bare Cu(111) slab, full inhibitor layer of chlorotrimethylsilane (bound by SiMe3Cl → SiC3H9* + Cl*), 1.48 nm² supercell, coverage of 2.0 molecules/nm² by r2SCAN+rVV10 (remark: this method missed its lab check on layers' densities and losses; this layer may not form) -> average energy change of the reaction per molecule -1.12 eV, reaction energy for refilling the vacancy left by the most weakly bound molecule -1.22 eV
amorphous InGaZnO4 (cooled at 270 K/ps), Zn atom (with a share of the trapped electrons; neighbours O at 1.92, 1.93 and 2.03 Å; nearest metal In at 2.65 Å; 4.23 Å from the defect) at interstitial H (charge -1; as a hydroxyl; nearest metals Ga at 2.5 Å, Zn at 2.6 Å, Zn at 2.7 Å, In at 2.7 Å and Zn at 2.8 Å) by LAK ΔSCF on r2SCAN geometries (remark: not checked against measurements; a learned potential made the glass; it may ionize in a larger cell; metals trap two of the electrons, and in HSE06 such forms are almost never as stable as charge +1; includes a lasting rearrangement of the glass; without the cell's charged background, about 0.2 eV higher per unit of positive charge) -> core-electron binding energy shift ΔCEBE of Zn 2p from the Zn mean in the defect-free film -0.60 eV